crystal & method & remark & relative energy with the bulk monoclinic (P21/c) phase set to zero [meV per cation] \\
\hline
bulk cubic P-43m HfO2 & PBEsol on r2SCAN+rVV10 geometries & not checked against measurements & 155.8 \\
bulk antipolar orthorhombic (Pbca) Hf0.5Zr0.5O2 & LDA on r2SCAN+rVV10 geometries & not checked against measurements & 26.8 \\